First-principles data

CCSD(T)//PBE0-D3(BJ) gives the gas-phase reaction TaEtF4 → TaF4 + Et an enthalpy of bond dissociation at 298 K of 277.2 kJ/mol.